Simulation summary

formula	space group	system	functional	remark	result
Ba$_{2}$O$_{6}$PbSn	P4/mmm	-0.75% axial strain in the [100] direction	MACE-MPA-0 (machine-learned potential)	-	volume 15.5 Å³/atom
GeSeSnTe	Pm	strained +3.6% in shear between [100] and [010]	rev-vdW-DF2	doubtful: two programs disagree under rev-vdW-DF2	conduction-band effective mass 0.22 mₑ
MoSe$_{2}$ (molybdenum(IV) selenide)	-	sheet, ε$_{yy}$ = +2.4%, other strain components zero, y in-plane and ⊥ shortest lattice vector	GFN1-xTB (tight binding)	doubtful	directionally averaged hole effective mass (harmonic mean) 1.798 mₑ
Al$_{2}$NbNi	I$\bar{4}$m2	+1.5% (001) biaxial strain	PBE	-	average DOS within approximately ±0.2 eV of the Fermi level 0.839 states/eV per atom; E(ε) − E(0) 4.011 meV atom⁻¹; average in-plane stress (tensile positive) 2.851 GPa